DFT results

crystal  space group  system  method  remark  result  lab value
RuCuZn2  R-3m  -  DFT (PBEsol)  -  calculated electronic band gap 0.00 eV  -
Mn2InGa  P4/mmm, no. 123  -  SevenNet-l3i5 (machine-learned potential)  without LO-TO splitting  highest phonon wavenumber at q = 0 (without LO–TO splitting) 200 cm⁻¹  -
Rb2TeCl4Br2  I4/mmm, no. 139  -  TASK  -  calculated electronic band gap 3.09 eV  -
Pb2ScBiO6  Fm-3m, no. 225  -  DFT (PBEsol)  -  average volume per atom 14.1 Å3/atom  -
Rh2Cu7  P-31m, no. 162  -  SevenNet-l3i5 (machine-learned potential)  -  average volume per atom 12.6 Å3/atom  -
copper(II) hexafluorozirconate (CuZrF6)  P-31c, no. 163  -  DFT (PBEsol)  -  average DOS within approximately ±0.4 eV of the Fermi level 0.331 states/eV per atom; spin polarisation of the electronic states near the Fermi level -99.61 %; largest atomic spin magnetic moment 0.767 μ_B  -
Zr2AuIn3  R-3m, no. 166  -  DFT (PBEsol)  -  average volume per atom 20.6 Å3/atom  -
CrPt12Sn3  P4/mmm, no. 123  constrained to the CrNi12Sn3 lattice  PBEsol+DMFT  -  maximum long-time d-shell magnetic moment in the paramagnetic phase 2.626 μ_B; maximum short-time (τ = 0) d-shell moment 3.060 μ_B  -
low cristobalite (silicon dioxide)  -  [001]–[100] shear strain: +4.5%  TPSS  -  me* 0.57 m_0  SiO2 (amorphous): electron mass = 0.5 m_e (film, tunnelling effective mass, thermally grown thin oxide, Fowler-Nordheim tunnelling)
LaEuNi2O6  P4/mmm  -  DFT (PBEsol)  -  ΔEf -2.11 eV/atom  -
Ba2BiTaO6  C2/m  +3% biaxial strain in the (010) plane  hybrid DFT (HSE06)  -  a 10.75 angstrom; b-axis length 5.892 angstrom; unit cell dimension c 6.276 angstrom; crystallographic density Dx 7.779 g/cm3; average nearest-neighbor distance 2.196 angstrom; smallest first-neighbour distance of barium 2.789 angstrom  -
Y2Co2CIn2  C2/m  -  PET-OMat-S (machine-learned potential)  -  average volume per atom 18.9 Å3/atom  -
MgHg2Zn3S6  Pmm2, no. 25  at a pressure of 2 GPa  GW (G₀W₀@HSE06)  -  calculated Eg (direct) 2.423 eV  -
BaCu2Bi4  Cmmm, no. 65  (010) in-plane biaxial strain of +1.6%, no out-of-plane cell relaxation  r²SCAN+D3(BJ)  -  average DOS within approximately ±0.2 eV of the Fermi level 0.470 states/eV per atom; E(ε) − E(0) 4.317 meV/atom; average of the two in-plane principal stresses (tension taken as positive) 1.720 GPa  -
scandium sesquisulfide (Sc2S3)  Fddd, no. 70  -  hybrid DFT (HSE06)  doubtful  me* 0.45 m_0  -
SrP3  C2/m, no. 12  -  MVS  doubtful: so small a gap may close between the k-points  calculated electronic band gap 0.05 eV  -
MgCd4Zn3S8  P3m1, no. 156  -  DFT (r2SCAN)  -  me* 0.20 m_0  -
TiSi2-type RuAl2  -  +1% isotropic strain within the (001) plane  PBEsol+DMFT  -  maximum long-time d-shell magnetic moment in the paramagnetic phase 0.047 μ_B; maximum short-time (τ = 0) d-shell moment 1.408 μ_B  -
KRb5Cu2Br4  C2/m, no. 12  -  DFT (PBEsol)  doubtful  hole effective mass (harmonic mean over directions) 1.817 m_0  -
PbMg2ZnTe4  Pmm2, no. 25  constrained to the HgMg2ZnTe4 lattice  DD-PBE0  -  calculated electronic band gap 1.39 eV  -
Cu2MgCl4  Ama2, no. 40  -  hybrid DFT (HSE06)  doubtful: it includes the strain energy of another functional's geometry  energy difference ΔE with respect to the I-42m ordered configuration 18.63 meV/atom  -
NaMn3O6  C2/m, no. 12  -  CHGNet 0.3.0 (machine-learned potential)  -  softest optical mode frequency at q = 0 (negative if unstable) 56.05 cm⁻¹  -
CrSeSO8  Cm, no. 8  -  HSE06+D3(BJ)  -  largest atomic spin magnetic moment 2.085 μ_B  -
Mg3ZnN2O  P4/mmm, no. 123  -  DFT (r2SCAN)  -  c33 338.1 GPa; c44 47.73 GPa; Poisson's ratio from the Hill-averaged bulk and shear moduli 0.265; longitudinal sound speed in the polycrystalline material 7.666 km/s; S-wave velocity of the polycrystalline material 4.336 km/s; Debye characteristic temperature from elastic data 643.7 K  -
CsKCa2P2  P4mm  -  PET-OMat-S (machine-learned potential)  -  c44 2.48 GPa; Poisson's ratio from the Hill-averaged bulk and shear moduli 0.344  -
Ge2Sn2STe3  P4/mmm, no. 123  -  DFT (PBEsol)  -  c44 13.22 GPa; Poisson's ratio from the Hill-averaged bulk and shear moduli 0.272; longitudinal sound speed in the polycrystalline material 3.868 km/s; S-wave velocity of the polycrystalline material 2.167 km/s; Debye characteristic temperature from elastic data 240.3 K  -
ScNi2InN  P4/mmm, no. 123  -  DFT (PBEsol)  -  ΔEf -0.45 eV/atom  -
TiCu4Cd  F-43m, no. 216  -  hybrid DFT (HSE06)  without LO-TO splitting  highest phonon wavenumber at q = 0 (without LO–TO splitting) 328 cm⁻¹  -
FePt4Pd  P4/mmm, no. 123  ++− spin pattern  DFT (PBEsol)  -  calculated electronic band gap 0.00 eV  -
titanium trisulphide (TiS3)  P2_1/m, no. 11  -  rev-vdW-DF2  doubtful: the gap is so narrow that the bands may be inverted  me* 0.84 m_0  -
carbon disulphide (CS2)  P4_2/mnm, no. 136  at a pressure of 2 GPa  HSE06+D3  -  volume change -24.45 %  -
C5As4  R3c, no. 161  at a pressure of 2 GPa  DFT (LDA)  -  average volume per atom 12.6 Å3/atom  -